DFT results

When TiNiSi (space group #129) is calculated with r2SCAN meta-GGA, the formation enthalpy is -0.79 eV per atom.

When HfSn3S4Se4 (space group #156) is calculated with SCAN+rVV10, the formation enthalpy is -0.69 eV per atom.

We ran OFR2 on RbCdSbCl6 (space group P312) and found that its formation enthalpy is -1.31 eV per atom.

When HfZrPb (space group #129) is calculated with HSE06 hybrid DFT, the formation enthalpy is -0.21 eV per atom.

We ran DFT-LDA on Mg2IrAl3 (space group #194) (remark: doubtful: it includes the strain energy of another functional's geometry) and found that its formation enthalpy is -0.45 eV per atom.

When KB2BiO6 (space group #148) is calculated with DFT (PBEsol), the formation enthalpy is -1.87 eV per atom.

We ran WC on InNbO4 (space group P2/c) (remark: doubtful: it includes the strain energy of another functional's geometry) and found that its formation enthalpy is -2.41 eV per atom.

We ran LAK on Zr4NiCu (space group #97) (remark: doubtful: it includes the strain energy of another functional's geometry) and found that its formation enthalpy is -0.12 eV per atom.